Simulation summary

Na2SrS2 (P-3m1)
functional: PBEsol
Debye temperature derived from elastic moduli: 336.7 K

Y2RuPtZn (Imm2)
functional: HSE06
Debye temperature derived from elastic moduli: 253.7 K